At the DFT (r2SCAN) level, D019 MoIr$_{3}$ shows an imaginary part of the interband dielectric function at 3 eV of 39 and an imaginary part of the interband dielectric function at 5 eV of 12.
According to DFT (r2SCAN), tetragonal BaAu$_{2}$Sn$_{2}$ [I4/mmm] has an imaginary part of the interband dielectric function at 3 eV of 10 and an imaginary part of the interband dielectric function at 5 eV of 5.8.
At the DFT (r2SCAN) level, cubic RhIrAl$_{2}$ [Fm-3m] shows an imaginary part of the interband dielectric function at 3 eV of 11 and an imaginary part of the interband dielectric function at 5 eV of 6.1.
At the DFT (r2SCAN) level, tetragonal Co$_{2}$NiIr [I-4m2] shows an imaginary part of the interband dielectric function at 0.5 eV of 78, an imaginary part of the interband dielectric function at 0.75 eV of 58, an imaginary part of the interband dielectric function at 1 eV of 51, an imaginary part of the interband dielectric function at 1.25 eV of 38, an imaginary part of the interband dielectric function at 1.5 eV of 37 and an imaginary part of the interband dielectric function at 2 eV of 29.
According to DFT (r2SCAN), monoclinic Y$_{3}$Cu$_{4}$Ag$_{2}$ [C2/m] has an imaginary part of the interband dielectric function at 3 eV of 8.1 and an imaginary part of the interband dielectric function at 5 eV of 3.5.
According to DFT (r2SCAN), tetragonal CaLa$_{3}$Pd$_{12}$ [P4/mmm] has an imaginary part of the interband dielectric function at 0.5 eV of 12, an imaginary part of the interband dielectric function at 0.75 eV of 3.6, an imaginary part of the interband dielectric function at 1 eV of 2.1, an imaginary part of the interband dielectric function at 1.25 eV of 2.5, an imaginary part of the interband dielectric function at 1.5 eV of 5.6 and an imaginary part of the interband dielectric function at 2 eV of 17.
At the DFT (r2SCAN) level, tetragonal LaAu$_{3}$Zn$_{4}$ [P4/mmm] shows an imaginary part of the interband dielectric function at 0.5 eV of 103, an imaginary part of the interband dielectric function at 0.75 eV of 72, an imaginary part of the interband dielectric function at 1 eV of 52, an imaginary part of the interband dielectric function at 1.25 eV of 30, an imaginary part of the interband dielectric function at 1.5 eV of 18 and an imaginary part of the interband dielectric function at 2 eV of 11.
At the DFT (r2SCAN) level, Ca2Pd3Sn [R-3m] shows an imaginary part of the interband dielectric function at 0.5 eV of 48, an imaginary part of the interband dielectric function at 0.75 eV of 53, an imaginary part of the interband dielectric function at 1 eV of 59, an imaginary part of the interband dielectric function at 1.25 eV of 31, an imaginary part of the interband dielectric function at 1.5 eV of 20 and an imaginary part of the interband dielectric function at 2 eV of 12.